Simulation summary

Task: estimate the LDA result for a (100)-oriented surface of Zr2RhAu6 (No. 12) (film thickness 12.0 Å) (remark: doubtful: it includes the strain energy of another functional's geometry).
Answer: surface energy per unit area 1.68 J/m2

Task: estimate the PBEsol result for a (100)-oriented surface of FrLiHgSe2 (No. 119) (film thickness 6.6 Å).
Answer: surface energy per unit area 0.41 J/m2

Task: estimate the PBEsol result for a (001)-oriented surface of Hägg carbide chi-Fe5C2 (film thickness 4.9 Å).
Answer: surface energy per unit area 2.99 J/m2

Task: estimate the optB88-vdW result for a (11-20)-oriented surface of Mg4PtSi2 (No. 166) (film thickness 8.8 Å) (remark: doubtful: it includes the strain energy of another functional's geometry).
Answer: surface energy per unit area 1.09 J/m2